1. amorphous SiO$_{2}$ surface with 4.1 OH groups per nm², band of the O-H stretch of hydrogen-bonded OH bonded to Si (the lower in wavenumber of 2 such; 2 modes per cell) at the reacting site after the step O-H* + Si(nPr)(OMe)3 → O-Si(OMe)3* + C3H8, 1.5 nm² cell: r2SCAN+rVV10 (remark: such values missed their lab check in r2SCAN+rVV10; one small patch, and a learned potential made the glass; the product may have lower forms) harmonic wavenumber of the band's lowest mode 3368 cm-1, harmonic wavenumber of the band's highest mode 3399 cm-1